Simulation summary

monoclinic Al₂GeSiO₇(010) surface in Cm, 7.8 Å film | DFT-PBEsol | EA: 4.5 eV
monoclinic Hf₂ZrTiS₈ in P2/m, 2D form, 2 layers | vdW-DF-C09 | EA: 5.6 eV
rhombohedral LiNbO₃(112̄0) surface in R3c, 7.8 Å film | DFT (LDA) | EA: 4.4 eV; vs experiment: LiNbO3 (R3c): electron affinity = 1.5 eV
WMoS2Te2 in Cm, sheet, 2 layers | r2SCAN+D3(BJ) | EA: 4.1 eV